Computed values

CsCl-type LiPd, +3% equibiaxial strain in (111); DFT-r2SCAN; lowest optical-branch frequency at the BZ center (negative for an imaginary mode) 334.6 cm⁻¹
tetragonal Sc2Te [No. 139]; DFT-r2SCAN; mean atomic volume 22.6 Å3/atom
monoclinic Ag2AlSe6Sr2Y [No. 8]; DFT-r2SCAN (remark: doubtful); mean high-frequency relative permittivity 7.314; polarization-averaged long-wavelength refractive index 2.704
monoclinic Al2As2InN [No. 8], P = 4 GPa; DFT-HSE06; mean atomic volume 18.5 Å3/atom
tetragonal MgRb2S4Si [No. 121]; DFT-PBEsol; Debye temperature (elastic) 248.1 K
orthorhombic HgTe3Zn2 [No. 20]; DFT-r2SCAN; electron band mass 0.07 m_e
monoclinic Br6GaRh [No. 5]; rVV10; lowest optical-branch frequency at the BZ center (negative for an imaginary mode) 66.12 cm⁻¹
Zn2F3I [Cm]; r2SCAN+rVV10; electron band mass 0.42 m_e